Hf1 Ir1 O8 Ru2 [#71], arsenic on the oxygen site (next to 1 Hf and 2 Ru), 1 of 16 replaced / MACE-MPA-0 (machine-learned potential) / substitution energy: 4.6 eV
Mg7ZnS8 [Cmmm], Bi substituting for Mg (site 1 of 4), 1 in 21 / LDA (remark: doubtful: it includes the strain energy of another functional's geometry) / substitution energy: 4.1 eV